Calculated properties

When the (10-11) surface of alpha-Zr [P63/mmc] (4.9 Å film) is calculated with DFT-PBE (remark: doubtful: the cells may differ in a second way, such as a distortion that only some of them made, so their differences needn't come from the stated change), the mean nearest-neighbor separation is 2.878 angstrom, the geometric slab thickness excluding atomic radii is 2.171 angstrom and the separation of the closest pair of atoms is 2.878 angstrom.